At the HISS level, Na on C's site in C [Fd-3m] (net spin 0 μB at charge +1 and 1 μB at charge 0, in a metastable form at charge 0) (remark: the spin is unsure; may be a broken-symmetry spin state; such values missed their lab check) shows a vertical photoluminescence energy for electron capture at charge +1 of 3.62 eV, a vertical absorption energy for exciting an electron from the defect at charge 0 to the conduction band of 4.19 eV, an Eem^vert (h⁺ capture, initial q = 0) of 1.83 eV and a vertical hole photoionization energy of the defect in charge state +1 of 2.39 eV. According to HSE06 hybrid DFT, C substituting for O in hafnium oxide HfO₂ [Pca2₁] (on the O site with 4 Hf neighbours at a mean 2.18 Å, net spin 0 μB at charge +2 and 1 μB at charge +1, in a metastable form at charge +2) (remark: such energies were too low in their lab check) has a vertical photoluminescence energy for electron capture at charge +2 of 1.99 eV, a vertical absorption energy for exciting an electron from the defect at charge +1 to the conduction band of 4.79 eV, an Eem^vert (h⁺ capture, initial q = +1) of 1.29 eV and a vertical hole photoionization energy of the defect in charge state +2 of 4.10 eV. According to DD-r²SCAN, a vacancy of Ga in zinc-blende GaSb [F-43m] (net spin 2 μB at charge -1 and 1 μB at charge -2) (remark: the spin is unsure; depends on the cell's size; such values missed their lab check) has a vertical photoluminescence energy for electron capture at charge -1 of 0.33 eV, a vertical absorption energy for exciting an electron from the defect at charge -2 to the conduction band of 0.44 eV, an Eem^vert (h⁺ capture, initial q = -2) of 0.27 eV and a vertical hole photoionization energy of the defect in charge state -1 of 0.38 eV. At the HSE06 hybrid DFT level, Al substituting for Sc in bixbyite Sc₂O₃ (on the Sc site with 6 O neighbours at a mean 2.12 Å, net spin 1 μB at charge +1 and 0 μB at charge 0, in a metastable form at charge +1) (remark: such energies were too low in their lab check) shows a vertical photoluminescence energy for electron capture at charge +1 of 3.94 eV and a vertical hole photoionization energy of the defect in charge state +1 of 1.77 eV. At the HISS level, Li on Ga's site next to a vacancy of O in beta-Ga2O3 [C2/m] (on the Ga site with 4 O neighbours at a mean 1.84 Å and the O site with 3 Ga neighbours at a mean 1.91 Å, net spin 1 μB at charge +1 and 0 μB at charge 0) (remark: the host also self-traps holes; such values missed their lab check) shows an Eem^vert (h⁺ capture, initial q = 0) of 0.21 eV and a vertical hole photoionization energy of the defect in charge state +1 of 3.10 eV. According to DD-r²SCAN, P substituting for Se in sphalerite ZnSe (net spin 1 μB at charge 0 and 0 μB at charge -1) (remark: such values missed their lab check) has a vertical photoluminescence energy for electron capture at charge 0 of 1.88 eV and a vertical hole photoionization energy of the defect in charge state 0 of 0.93 eV. At the DD-r²SCAN level, Mg substituting for Ti in anatase TiO₂ (net spin 1 μB at charge -1 and 0 μB at charge -2) (remark: one charge is never the lowest (negative U); such values missed their lab check) shows a vertical photoluminescence energy for electron capture at charge -1 of 1.22 eV. At the HISS level, Ir on Zr's site in monoclinic ZrO2 [P21/c] (net spin 4 μB at charge +3 and 3 μB at charge +2) (remark: the spin is unsure; such values missed their lab check) shows a vertical photoluminescence energy for electron capture at charge +3 of 4.01 eV. At the DD-r²SCAN level, Au substituting for Si in zincblende SiGe (an ordered alloy, net spin 0 μB at charge -1 and 1 μB at charge -2) (remark: the spin is unsure; the same atoms are lower as another defect; such values missed their lab check) shows a vertical photoluminescence energy for electron capture at charge -1 of 0.06 eV, a vertical absorption energy for exciting an electron from the defect at charge -2 to the conduction band of 0.25 eV, an Eem^vert (h⁺ capture, initial q = -2) of 0.85 eV and a vertical hole photoionization energy of the defect in charge state -1 of 1.04 eV. According to DD-r²SCAN, an O vacancy defect adjacent to Mg substituting for Al in α-Al₂O₃ [R3̄c] (net spin 1 μB at charge 0 and 0 μB at charge -1) (remark: such values missed their lab check) has a vertical photoluminescence energy for electron capture at charge 0 of 2.63 eV, a vertical absorption energy for exciting an electron from the defect at charge -1 to the conduction band of 5.97 eV, an Eem^vert (h⁺ capture, initial q = -1) of 4.18 eV and a vertical hole photoionization energy of the defect in charge state 0 of 7.52 eV. At the r2SCAN meta-GGA level, a Ga vacancy defect adjacent to Ge substituting for Ga in wurtzite GaN [P6₃mc] (net spin 1 μB at charge -1 and 0 μB at charge -2) (remark: such energies were too low in their lab check) shows a vertical photoluminescence energy for electron capture at charge -1 of 0.42 eV, a vertical absorption energy for exciting an electron from the defect at charge -2 to the conduction band of 1.29 eV, an Eem^vert (h⁺ capture, initial q = -2) of 1.07 eV and a vertical hole photoionization energy of the defect in charge state -1 of 1.94 eV. According to DD-r²SCAN, Fe on Ge's site in rutile GeO2 [P42/mnm] (net spin 3 μB at charge +1 and 2 μB at charge 0) (remark: such values missed their lab check) has a vertical photoluminescence energy for electron capture at charge +1 of 3.60 eV, a vertical absorption energy for exciting an electron from the defect at charge 0 to the conduction band of 4.90 eV, an Eem^vert (h⁺ capture, initial q = 0) of 0.10 eV and a vertical hole photoionization energy of the defect in charge state +1 of 1.40 eV. According to r2SCAN meta-GGA, Mn on B's site in BN [F-43m] (net spin 2 μB at charge +2 and 1 μB at charge +1) (remark: such energies were too low in their lab check) has a vertical photoluminescence energy for electron capture at charge +2 of 4.44 eV and a vertical hole photoionization energy of the defect in charge state +2 of 0.55 eV. At the HISS level, Rh substituting for Mg in rocksalt MgO (net spin 0 μB at charge +1 and 1 μB at charge 0) (remark: such values missed their lab check) shows a vertical photoluminescence energy for electron capture at charge +1 of 1.79 eV, a vertical absorption energy for exciting an electron from the defect at charge 0 to the conduction band of 5.29 eV, an Eem^vert (h⁺ capture, initial q = 0) of 2.52 eV and a vertical hole photoionization energy of the defect in charge state +1 of 6.02 eV. According to HISS, a N vacancy defect adjacent to Be substituting for Al in wurtzite AlN [P6₃mc] (net spin 0 μB at charge 0 and 1 μB at charge -1) (remark: such values missed their lab check) has a vertical photoluminescence energy for electron capture at charge 0 of 0.05 eV, a vertical absorption energy for exciting an electron from the defect at charge -1 to the conduction band of 1.83 eV, an Eem^vert (h⁺ capture, initial q = -1) of 4.79 eV and a vertical hole photoionization energy of the defect in charge state 0 of 6.57 eV. According to DD-r²SCAN, C substituting for O in hafnium zirconium oxide HfZrO₄ [Pc] (on the O site with 2 Hf + 2 Zr neighbours at a mean 2.19 Å, and after taking an electron on the O site with 2 Hf + 2 Zr neighbours at a mean 2.19 Å, net spin 0 μB at charge +4 and 1 μB at charge +3, in a metastable form at charge +3) (remark: it has rearranged away from the named sites; the host also self-traps holes; such values missed their lab check) has an Eem^vert (h⁺ capture, initial q = +3) of 3.28 eV. According to HISS, Os substituting for In in bixbyite In₂O₃ [Ia3̄] (on the In site with 6 O neighbours at a mean 2.18 Å, net spin 2 μB at charge +3 and 3 μB at charge +2, in a metastable form at charge +3) (remark: such values missed their lab check) has a vertical photoluminescence energy for electron capture at charge +3 of 2.04 eV. At the HISS level, a N vacancy defect adjacent to Ti substituting for Si in beta-Si₃N₄ [P6₃/m] (on the N site with 3 Si neighbours at a mean 1.73 Å, net spin 0 μB at charge -1 and 1 μB at charge -2, in a metastable form at charge -2) (remark: such values missed their lab check) shows a vertical photoluminescence energy for electron capture at charge -1 of 1.43 eV, a vertical absorption energy for exciting an electron from the defect at charge -2 to the conduction band of 2.77 eV, an Eem^vert (h⁺ capture, initial q = -2) of 3.85 eV and a vertical hole photoionization energy of the defect in charge state -1 of 5.20 eV. According to r2SCAN meta-GGA, Co substituting for Hf in hafnon (HfSiO₄) (net spin 4 μB at charge -1 and 3 μB at charge -2) (remark: such energies were too low in their lab check) has a vertical photoluminescence energy for electron capture at charge -1 of 2.99 eV, a vertical absorption energy for exciting an electron from the defect at charge -2 to the conduction band of 4.68 eV, an Eem^vert (h⁺ capture, initial q = -2) of 1.32 eV and a vertical hole photoionization energy of the defect in charge state -1 of 3.00 eV. According to HISS, a H interstitial defect adjacent to a Si vacancy defect in α-quartz SiO₂ [P3₂21] (net spin 2 μB at charge +1 and 1 μB at charge 0) (remark: such values missed their lab check) has a vertical photoluminescence energy for electron capture at charge +1 of 1.63 eV, a vertical absorption energy for exciting an electron from the defect at charge 0 to the conduction band of 8.84 eV, an Eem^vert (h⁺ capture, initial q = 0) of 0.13 eV and a vertical hole photoionization energy of the defect in charge state +1 of 7.35 eV. According to HISS, Au on Si's site next to interstitial Na in diamond cubic Si [Fd-3m] (net spin 0 μB at charge 0 and 1 μB at charge -1, in a metastable form at charge 0) (remark: the spin is unsure; a lower electronic state was found; such values missed their lab check) has a vertical photoluminescence energy for electron capture at charge 0 of 0.43 eV, a vertical absorption energy for exciting an electron from the defect at charge -1 to the conduction band of 0.79 eV, an Eem^vert (h⁺ capture, initial q = -1) of 0.63 eV and a vertical hole photoionization energy of the defect in charge state 0 of 0.99 eV. At the DD-r²SCAN level, a Si vacancy defect adjacent to Mg substituting for Si in 4H-SiC (on the quasi-cubic site of Si and the quasi-cubic site of Si, net spin 0 μB at charge 0 and 1 μB at charge -1, in a metastable form at charge 0) (remark: the same atoms are lower as another defect; may be a broken-symmetry spin state; such values missed their lab check) shows a vertical photoluminescence energy for electron capture at charge 0 of 2.27 eV, a vertical absorption energy for exciting an electron from the defect at charge -1 to the conduction band of 3.02 eV, an Eem^vert (h⁺ capture, initial q = -1) of 0.48 eV and a vertical hole photoionization energy of the defect in charge state 0 of 1.23 eV. At the HSE06 hybrid DFT level, a W interstitial defect in zincblende GaAs [F4̄3m] (net spin 1 μB at charge +1 and 0 μB at charge 0) (remark: such energies were too low in their lab check) shows a vertical photoluminescence energy for electron capture at charge +1 of 0.24 eV, a vertical absorption energy for exciting an electron from the defect at charge 0 to the conduction band of 0.59 eV, an Eem^vert (h⁺ capture, initial q = 0) of 0.76 eV and a vertical hole photoionization energy of the defect in charge state +1 of 1.11 eV. According to HSE06 hybrid DFT, a Ga vacancy defect adjacent to W substituting for In in indium gallium zinc oxide InGaZnO₄ [P2/m] (with its cations ordered, on the In site with 6 O neighbours at a mean 2.19 Å, net spin 2 μB at charge +2 and 1 μB at charge +1) (remark: such energies were too low in their lab check) has a vertical photoluminescence energy for electron capture at charge +2 of 1.17 eV and a vertical hole photoionization energy of the defect in charge state +2 of 1.85 eV.